WCo7 in I4/mmm was studied in PBEsol, where its ρ equals 11.48 g/cm³, its average nearest-neighbor distance equals 2.437 angstrom, its lattice parameter along the a axis equals 3.533 angstrom, its c lattice constant equals 13.81 angstrom and its avg. NN distance at the Co site (12 neighbors) equals 2.476 angstrom.
Within r2SCAN, TaPt in Pmma is found to have a ρ of 19.29 g/cm³, an average nearest-neighbor distance of 2.787 angstrom, a lattice parameter along the a axis of 4.645 angstrom, a lattice parameter b of 2.787 angstrom, a c lattice constant of 5.003 angstrom and an avg. NN distance at the Pt site (12 neighbors) of 2.839 angstrom.
Within r2SCAN+D3(BJ), carbon disulfide in P4_2/mnm is found to have a ρ of 1.582 g/cm³, an average nearest-neighbor distance of 1.547 angstrom, a lattice parameter along the a axis of 5.241 angstrom, a c lattice constant of 5.819 angstrom and an average distance from the S site to the atoms in its nearest-neighbour shell of 1.547 angstrom. Experiment gives CS2 (phase not stated) a density of 1.5539 g/cm³ (157.5 K).
V3Cu in Pm-3m was studied in r2SCAN, where its ρ equals 6.954 g/cm³, its average nearest-neighbor distance equals 2.634 angstrom, its lattice parameter along the a axis equals 3.725 angstrom and its avg. NN distance at the Cu site (12 neighbors) equals 2.634 angstrom.
Within r2SCAN+D3(BJ), bismuth sulfochloride in P3m1 is found to have a ρ of 5.459 g/cm³, an average nearest-neighbor distance of 2.784 angstrom, a lattice parameter along the a axis of 4.016 angstrom, a c lattice constant of 6.020 angstrom and an avg. NN distance at the Cl site (3 neighbors) of 2.919 angstrom. Experimentally, BiSCl (Pnma) has a density of 6.04 g/cm³ (298 K, X-ray).
SnVS4 in P-3m1 was studied in rVV10, where its ρ equals 3.952 g/cm³, its average nearest-neighbor distance equals 2.509 angstrom, its lattice parameter along the a axis equals 3.550 angstrom, its c lattice constant equals 11.47 angstrom and its avg. NN distance at the Sn site (6 neighbors) equals 2.572 angstrom.
Ba2MnAl2O6 in R-3m was studied in PBEsol, where its ρ equals 4.900 g/cm³, its average nearest-neighbor distance equals 1.930 angstrom, its lattice parameter along the a axis equals 5.787 angstrom, its c lattice constant equals 16.81 angstrom and its avg. NN distance at the Al site (3 neighbors) equals 1.708 angstrom.
Within r2SCAN, Cd4Mg2SeTe5 in Cm is found to have a ρ of 5.023 g/cm³, an average nearest-neighbor distance of 2.757 angstrom, a lattice parameter along the a axis of 15.11 angstrom, a lattice parameter b of 4.566 angstrom, a c lattice constant of 12.86 angstrom and a lattice angle β of the conventional cell of 115.1 degrees.
cubic Laves phase lanthanum dialuminide was studied in PBEsol, where its ρ equals 4.895 g/cm³, its average nearest-neighbor distance equals 3.013 angstrom, its lattice parameter along the a axis equals 8.059 angstrom and its avg. NN distance at the La site (16 neighbors) equals 3.378 angstrom. In experiments on it, the density is 4.74 g/cm³ (X-ray density) and a = 8.125 Å (C15).
ZrNiGe in P4/nmm was studied in r2SCAN, where its ρ equals 7.804 g/cm³, its average nearest-neighbor distance equals 2.556 angstrom, its lattice parameter along the a axis equals 3.841 angstrom, its c lattice constant equals 6.418 angstrom and its avg. NN distance at the Ni site (12 neighbors) equals 2.663 angstrom.
MgAt2 in I-42d was studied in HSE06, where its ρ equals 5.102 g/cm³, its average nearest-neighbor distance equals 2.843 angstrom, its lattice parameter along the a axis equals 6.910 angstrom, its c lattice constant equals 12.11 angstrom and its avg. NN distance at the Mg site (4 neighbors) equals 2.843 angstrom.
Cr2Pd3Pt3 in Fmmm (spins alternating (010) planes) was studied in PBEsol, where its ρ equals 14.65 g/cm³ and its average nearest-neighbor distance equals 2.712 angstrom.
Within r2SCAN, Cr5W2 in I4/mmm is found to have a ρ of 11.72 g/cm³, an average nearest-neighbor distance of 2.515 angstrom, a lattice parameter along the a axis of 2.931 angstrom, a c lattice constant of 20.70 angstrom and an average distance from the Cr site to the atoms in its nearest-neighbour shell of 2.614 angstrom.
Within r2SCAN, IrCoNi2Al4 in Pmmm is found to have a ρ of 8.090 g/cm³ and an average nearest-neighbor distance of 2.486 angstrom.
Within PBEsol, CsGdTe2 in P63/mmc is found to have a ρ of 5.884 g/cm³, an average nearest-neighbor distance of 3.262 angstrom, a lattice parameter along the a axis of 4.507 angstrom, a c lattice constant of 17.50 angstrom and an avg. NN distance at the Te site (3 neighbors) of 3.102 angstrom.
Within PBEsol, lanthanum titanium trioxide in Imma is found to have a ρ of 6.508 g/cm³, an average nearest-neighbor distance of 2.073 angstrom, a lattice parameter along the a axis of 5.529 angstrom, a lattice parameter b of 7.774 angstrom, a c lattice constant of 5.574 angstrom and an avg. NN distance at the Ti site (6 neighbors) of 1.984 angstrom.
Li2TeCl6 in P-31c was studied in r2SCAN+D3(BJ), where its ρ equals 2.872 g/cm³, its average nearest-neighbor distance equals 2.547 angstrom and its lattice parameter along the a axis equals 6.361 angstrom.
Within r2SCAN, Zr3Pd2Ni2Bi2P2 in Pm is found to have a ρ of 8.912 g/cm³, an average nearest-neighbor distance of 2.511 angstrom, a lattice parameter along the a axis of 6.808 angstrom, a lattice parameter b of 3.855 angstrom, a c lattice constant of 7.713 angstrom and a lattice angle β of the conventional cell of 93.84 degrees.
Within PBEsol, InCuTiCl6 in P312 is found to have a ρ of 3.254 g/cm³, an average nearest-neighbor distance of 2.442 angstrom, a lattice parameter along the a axis of 6.301 angstrom and an avg. NN distance at the Cu site (6 neighbors) of 2.460 angstrom.
Within PBEsol, Fe4Ga3Ge in R3 is found to have a ρ of 8.403 g/cm³, an average nearest-neighbor distance of 2.366 angstrom, a lattice parameter along the a axis of 6.605 angstrom, a c lattice constant of 7.928 angstrom and an avg. NN distance at the Fe site (13 neighbors) of 2.655 angstrom.
AuCu2Ag in I-4m2 was studied in r2SCAN, where its ρ equals 12.35 g/cm³, its average nearest-neighbor distance equals 2.693 angstrom, its lattice parameter along the a axis equals 3.808 angstrom, its c lattice constant equals 8.012 angstrom and its avg. NN distance at the Ag site (12 neighbors) equals 2.740 angstrom.
Within r2SCAN, TaNb3Pd2Si4 in Cm is found to have a ρ of 8.600 g/cm³, an average nearest-neighbor distance of 2.483 angstrom, a lattice parameter along the a axis of 8.578 angstrom, a lattice parameter b of 5.217 angstrom, a c lattice constant of 7.540 angstrom and a lattice angle β of the conventional cell of 116.1 degrees.
Within r2SCAN, Cs2WF5 in P4/mmm is found to have a ρ of 5.066 g/cm³, an average nearest-neighbor distance of 2.315 angstrom and a c lattice constant of 4.190 angstrom.
Within r2SCAN, Ti3RuZn2 in I4/mmm (I4/mmm ordered phase, 67% dissimilar pairs) is found to have a ρ of 6.930 g/cm³, an average nearest-neighbor distance of 2.681 angstrom, a lattice parameter along the a axis of 4.394 angstrom and a c lattice constant of 18.64 angstrom.
Within HSE06+D3, ordered In0.5Ga0.5Te in P3m1 is found to have a ρ of 5.396 g/cm³, an average nearest-neighbor distance of 2.691 angstrom, a lattice parameter along the a axis of 4.200 angstrom, a c lattice constant of 17.72 angstrom and an avg. NN distance at the Te site (3 neighbors) of 2.761 angstrom.
Ba6MgPbO2 in Fm-3m (under biaxial strain of +1% in the (001) plane) was studied in r2SCAN, where its ρ equals 5.270 g/cm³, its average nearest-neighbor distance equals 2.997 angstrom, its minimum distance from Ba to its nearest neighbors equals 2.741 angstrom, its d_max from Ba to its first coordination shell equals 2.795 angstrom and its strain perpendicular to the (001) plane equals -0.973 %.
Within r2SCAN, Hf4Si2GeZn in P-6m2 is found to have a ρ of 9.552 g/cm³, an average nearest-neighbor distance of 2.672 angstrom, a lattice parameter along the a axis of 3.671 angstrom, a c lattice constant of 13.53 angstrom and an avg. NN distance at the Si site (6 neighbors) of 2.633 angstrom.
Within r2SCAN, Nb4VC3 in P6_3/mmc is found to have a ρ of 7.335 g/cm³, an average nearest-neighbor distance of 2.287 angstrom, a lattice parameter along the a axis of 3.137 angstrom, a c lattice constant of 24.37 angstrom and an avg. NN distance at the V site (12 neighbors) of 3.013 angstrom.
Within r2SCAN, PdLi4 in Immm is found to have a ρ of 2.768 g/cm³, an average nearest-neighbor distance of 2.569 angstrom, a lattice parameter along the a axis of 2.880 angstrom, a lattice parameter b of 3.858 angstrom, a c lattice constant of 14.49 angstrom and an avg. NN distance at the Li site (12 neighbors) of 2.872 angstrom.
ordered Cs1.5K1.5Bi in P3m1 was studied in HSE06, where its ρ equals 3.716 g/cm³, its average nearest-neighbor distance equals 3.794 angstrom, its lattice parameter along the a axis equals 6.347 angstrom, its c lattice constant equals 11.96 angstrom and its average distance from the K site to the atoms in its nearest-neighbour shell equals 4.037 angstrom.
Within r2SCAN+D3(BJ), HfTi2SSe5 in P3m1 is found to have a ρ of 5.755 g/cm³, an average nearest-neighbor distance of 2.559 angstrom, a lattice parameter along the a axis of 3.595 angstrom, a c lattice constant of 18.08 angstrom and an avg. NN distance at the Ti site (6 neighbors) of 2.536 angstrom.
Ti5Zn3 in Cmmm was studied in r2SCAN, where its ρ equals 5.753 g/cm³, its average nearest-neighbor distance equals 2.784 angstrom, its lattice parameter along the a axis equals 7.717 angstrom, its lattice parameter b equals 8.063 angstrom, its c lattice constant equals 4.040 angstrom and its avg. NN distance at the Zn site (12 neighbors) equals 2.814 angstrom.